[PBEsol] h-boron nitride in #194, N–C defect pair (NB–CB), in the -1 charge state, C1 point group, lattice fixed at experiment (remark: the structure may be metastable in r2SCAN): minimum C-N bond distance at the defect site = 1.295 Å, mean separation of the defect's nitrogen atom from 2 neighbouring nitrogen atoms = 1.431 Å